DFT results

Q: What does DFT (PBE) give for TaW₆ (I4/mmm) ((001)-plane biaxial strain: +0.75%) (remark: doubtful)?
A: The density of states within about 0.2 eV of the Fermi energy is 0.356 states/eV per atom.